Computed values

Within r2SCAN, Na6Si2O7 [C2/m] is found to have a d_avg (Na site to first-shell neighbours) of 2.280 Å.